DFT results

When Ta3Nb5N12 (Pm) is calculated with r2SCAN+SOC (remark: doubtful: it includes the strain energy of another functional's geometry), the ΔH_mix relative to Ta2N3 (Pnma) and Nb2N3 (Pnma) is -7.838 meV atom⁻¹.